First-principles data

Formula & Space group & Theory & Closest Zn–Zn contact distance [Å] & d_NN(Ag–Zn) [Å] & d_NN(Sr–Zn) [Å] \\
\hline
Sr3Ag2Zn9 & Immm & r2SCAN meta-GGA & 2.62 & 2.68 & 3.15 \\